Be2GeSiN4 [#121], (102) surface by DFT (r2SCAN) → surface formation energy 2.5 J/m^2
Ga2GeAs2 [#44], (110) surface by r2SCAN+rVV10 → surface formation energy 1.0 J/m^2
Cu2Pa4O11 [C2/c], (20-1) surface by r2SCAN+U → surface formation energy 1.0 J/m^2
Zr2N [#166], (0001) surface by r2SCAN+rVV10 → surface formation energy 2.1 J/m^2
BiIn2GaO5 [#187], (10-10) surface by DFT (r2SCAN) → surface formation energy 1.0 J/m^2
KLiBa2Ir2O9 [P63/mmc], (21-30) surface by DFT (r2SCAN) → surface formation energy 0.6 J/m^2
BaAg4Cd [#187], (20-21) surface by DFT (r2SCAN) → surface formation energy 0.7 J/m^2
Ba4HfAs4 [#218], (100) surface by r2SCAN+rVV10 → surface formation energy 0.8 J/m^2
Tl2Cd3Te4 [#72], (123) surface by DFT (r2SCAN) → surface formation energy 0.2 J/m^2
Ca3SnTe4 [#221], (210) surface by DFT (r2SCAN) → surface formation energy 0.5 J/m^2
Y3Al3Cr2O12 [#230], (110) surface by DFT (r2SCAN) → surface formation energy 2.3 J/m^2
Rb2CdGeTe4 [#121], (110) surface by r2SCAN+rVV10 → surface formation energy 0.3 J/m^2